{"compound": "SiO2 on Si(001) under 1.5% biaxial compression", "system": "interstitial H (charge +1; 4.8 Å into the amorphous SiO2 from the interface; nearest its centre are H at 0.0 Å, O at 1.0 Å and O at 1.4 Å) in a stack", "method": "PBEsol on HSE06 geometries", "remark": "atoms' shifts narrowly missed their lab check; one small model of the interface", "change in initial-state O 1s binding energy caused by the defect at one atom 1.0 Å from its centre [eV]": 2.92, "change in initial-state O 1s binding energy caused by the defect at one atom 1.4 Å from its centre [eV]": 1.86, "change in initial-state Si 2p binding energy caused by the defect at one atom 2.3 Å from its centre [eV]": 1.45, "change in initial-state O 1s binding energy caused by the defect at one atom 2.4 Å from its centre [eV]": 1.29, "initial-state Si 2p core-level shift (CLS) in binding energy due to the defect for a single atom at 2.4 Å from its centre (lower in value of 2 inequivalent sites there) [eV]": 1.24, "defect-induced chemical shift of the silicon 2p binding energy (initial state, one atom, higher-valued of 2 environments at 2.4 Å from the defect centre) [eV]": 1.36}
{"compound": "amorphous Al2O3 film on amorphous In3GaZn2O8", "system": "O vacancy (charge 0; 0.4 Å into the amorphous Al2O3 from the interface; nearest its centre are Zn at 1.7 Å, Al at 1.8 Å and Zn at 1.8 Å) in a stack", "method": "PBEsol on HSE06 geometries", "remark": "atoms' shifts narrowly missed their lab check; one small model of the interface", "change in initial-state O 1s binding energy caused by the defect at one atom 3.1 Å from its centre [eV]": 0.22, "change in initial-state O 1s binding energy caused by the defect at one atom 3.2 Å from its centre [eV]": -0.06, "change in initial-state Al 2p binding energy caused by the defect at one atom 3.2 Å from its centre [eV]": 0.06, "change in initial-state O 1s binding energy caused by the defect at one atom 3.3 Å from its centre [eV]": 0.10, "change in initial-state In 3d binding energy caused by the defect at one atom 3.4 Å from its centre [eV]": 0.08}